Q: What does rev-vdW-DF2 give for hexagonal NbS$_{2}$ (space group #186)?
A: The net magnetic moment μ is 0.00 μB per atom.

Task: estimate the r2SCAN+rVV10 result for GaN (space group P4/nmm).
Answer: net magnetic moment μ 0.00 μB per atom

Task: estimate the r²SCAN result for CuAuBe2 (space group Fm-3m).
Answer: net magnetic moment μ 0.00 μB per atom

Task: estimate the r²SCAN result for L12 Pt$_{3}$Hf (space group #221).
Answer: net magnetic moment μ 0.00 μB per atom

Task: estimate the r2SCAN+rVV10 result for tetragonal Pt$_{3}$S (space group #139).
Answer: net magnetic moment μ 0.00 μB per atom

Q: What does r²SCAN give for orthorhombic Ti$_{2}$GdLiO$_{6}$ (space group #36)?
A: The net magnetic moment μ is 0.00 μB per atom.

Task: estimate the r²SCAN result for Ca2Ni (space group Pnma).
Answer: net magnetic moment μ 0.00 μB per atom

Task: estimate the r²SCAN result for cubic Al$_{3}$ZnIr$_{4}$ (space group #229).
Answer: net magnetic moment μ 0.00 μB per atom

Task: estimate the r²SCAN result for PaAl2Ge (space group P4/mmm).
Answer: net magnetic moment μ 0.00 μB per atom

Q: What does r2SCAN+rVV10 give for monoclinic AlCuGeSiN$_{4}$ (space group #7)?
A: The net magnetic moment μ is 0.00 μB per atom.

Task: estimate the r²SCAN result for triclinic RuY$_{4}$Ge$_{8}$ (space group #2).
Answer: net magnetic moment μ 0.00 μB per atom

Task: estimate the r2SCAN+rVV10 result for hexagonal RhRbTe$_{2}$ (space group #194).
Answer: net magnetic moment μ 0.00 μB per atom

Task: estimate the r2SCAN+rVV10 result for tetragonal Ga$_{2}$CdGeN$_{4}$ (space group #121).
Answer: net magnetic moment μ 0.00 μB per atom

Q: What does r²SCAN give for rhombohedral SnScP$_{2}$ (space group #166)?
A: The net magnetic moment μ is 0.00 μB per atom.

Q: What does r²SCAN give for ZrTeO4 (space group C2/c)?
A: The net magnetic moment μ is 0.00 μB per atom.

Q: What does r2SCAN+rVV10 give for Pd2HfS6 (space group R-3m)?
A: The net magnetic moment μ is 0.00 μB per atom.

Task: estimate the PBEsol result for monoclinic Li$_{4}$GeC$_{4}$ (space group #11).
Answer: net magnetic moment μ 0.00 μB per atom

Q: What does r2SCAN+rVV10 give for rhombohedral Cr$_{2}$Te$_{2}$Se (space group #166)?
A: The net magnetic moment μ is 0.00 μB per atom.

Q: What does r²SCAN give for orthorhombic ordered Hf$_{0.5}$Ti$_{0.5}$B$_{2}$ (space group #71)?
A: The net magnetic moment μ is 0.00 μB per atom.

Q: What does r²SCAN give for tetragonal InCu$_{3}$Te$_{2}$I$_{2}$ (space group #115)?
A: The net magnetic moment μ is 0.00 μB per atom.

Q: What does PBE0 give for monoclinic Ti$_{2}$ZrCa$_{3}$Si$_{3}$O$_{15}$ (space group #15)?
A: The net magnetic moment μ is 0.00 μB per atom.

Q: What does r2SCANh give for monoclinic InLa$_{2}$N$_{3}$ (space group #15)?
A: The net magnetic moment μ is 0.00 μB per atom.

Task: estimate the r2SCAN+rVV10 result for trigonal SrI$_{2}$·6H$_{2}$O (space group #150).
Answer: net magnetic moment μ 0.00 μB per atom

Task: estimate the SCAN result for trigonal SnAu$_{3}$Sc$_{3}$Ge$_{2}$ (space group #156).
Answer: net magnetic moment μ 0.00 μB per atom